Calculated properties

According to r²SCAN, a Ti-for-Fe substitution (Ti_Fe) in FeSn2 intermetallic (I4/mcm, tetragonal) (substitution level 1/8) (remark: not the ground state) has a density of states within about 0.4 eV of the Fermi energy of 0.537 states/eV per atom, a spin polarization around the Fermi energy of -20.37 %, a total spin moment per cell of 14.5 Bohr magnetons and a max. atomic spin moment m_s of 2.621 Bohr magnetons. According to GGA-PBEsol, a vanadium-for-Nb substitution in niobium palladium silicide (NbPdSi) (Pnma, orthorhombic) (25% V-doped) has a density of states within about 0.4 eV of the Fermi energy of 0.641 states/eV per atom.